the aqueous conversion of [VF2(OH)2(H2O)2]⁻ (distorted octahedral, triplet) to [VF2(OH)2(H2O)]⁻ (trigonal bipyramidal, triplet) (balanced by liquid water) was studied in LC-ωPBE-D3(BJ)/SMD//B3LYP-D4 with no outer waters (remark: not checked against measurements), where its change in standard Gibbs free energy at 25 °C equals -15.3 kJ mol⁻¹.

the aqueous conversion of [VO(C2O4)(H2O)3] (distorted octahedral, doublet, ligand bound by 2 carboxyl O) to [VO(C2O4)(H2O)2] (square pyramidal, doublet, ligand bound by 2 carboxyl O) (balanced by liquid water; ligand, in any protonation state: oxalate) was studied in LC-ωPBE-D3(BJ)/SMD//B3LYP-D4 with no outer waters (remark: not checked against measurements), where its change in standard Gibbs free energy at 25 °C equals -2.1 kJ mol⁻¹.